First-principles data

Task: estimate the r²SCAN result for SrCu2GaSn [Imm2].
Answer: bulk modulus 68 GPa

Task: estimate the r²SCAN result for Sc2In2BN5 [R3m].
Answer: formation energy -0.4 eV/atom

Task: estimate the WC result for MgCuP [P-62m].
Answer: density of states within about 0.2 eV of the Fermi level 0.034 states/eV per atom

Q: What does PBEsol+DMFT give for Ti6Ga2C [P4/mmm]?
A: The largest lasting moment of a d shell in the paramagnet is 0.334 μB, the largest instantaneous moment of a d shell is 1.677 μB and the mass enhancement of the quasiparticles is 1.284.